[r²SCAN] SrIrGa3 (space group Cmcm): net magnetic moment = 0.00 μB/atom
[r2SCANh] Sr15PdGe16O48 (space group Imm2) (remark: the magnetic order is undecided): net magnetic moment = 0.03 μB/atom
[r²SCAN] BiAuO2 (space group R-3m): net magnetic moment = 0.00 μB/atom
[r2SCAN+rVV10] Pt2Mo-type VNi2: net magnetic moment = 0.00 μB/atom
[r2SCAN+rVV10] Ti4VSi3 (space group I4/mcm): net magnetic moment = 0.00 μB/atom
[HSEsol] Mg8CdBe7Te16 (space group I-4): net magnetic moment = 0.00 μB/atom
[HSEsol] KPrMo2O8 (space group C2/c) (remark: 4f moments left out): net magnetic moment = 0.00 μB/atom
[r²SCAN] VCr2AlB4 (space group Pmmm): net magnetic moment = 0.00 μB/atom
[r²SCAN] Ag24RuSb7O32 (space group P1) (remark: the magnetic order is undecided): net magnetic moment = 0.05 μB/atom
[r²SCAN] MgHf3N (space group Cmcm): net magnetic moment = 0.00 μB/atom
[r2SCAN+rVV10] ErHgIn2 (space group P4/mmm) (remark: 4f moments left out): net magnetic moment = 0.00 μB/atom
[HSE06+D3] Ga4SnSb2Te (space group I-4): net magnetic moment = 0.00 μB/atom
[HSE06+D3] CuAlSeS (space group I212121): net magnetic moment = 0.00 μB/atom
[r²SCAN] CaAg2Se2 (space group P-3m1): net magnetic moment = 0.00 μB/atom
[r2SCANh] ZrMoN2 (space group Pnma): net magnetic moment = 0.00 μB/atom
[r²SCAN] CsGaP (space group C2/m): net magnetic moment = 0.00 μB/atom
[r²SCAN] Ca2FeN2 (space group C2/m): net magnetic moment = 0.00 μB/atom
[r2SCAN+rVV10] MnVTe3 (space group P21/m): net magnetic moment = 1.20 μB/atom
[r2SCAN+rVV10] Bi3InO6 (space group Ia-3): net magnetic moment = 0.00 μB/atom
[GGA-PBEsol] Fe5Pt3 (space group Cmmm): net magnetic moment = 1.84 μB/atom
[r²SCAN] KSn2Se4 (space group Cm): net magnetic moment = 0.00 μB/atom
[r²SCAN] HfZrRe2 (space group Fm-3m): net magnetic moment = 0.00 μB/atom
[r2SCAN+U] Na2CoGeO4 (space group Pmn21): net magnetic moment = 0.00 μB/atom
[r²SCAN] V5Au (space group P-3c1): net magnetic moment = 0.00 μB/atom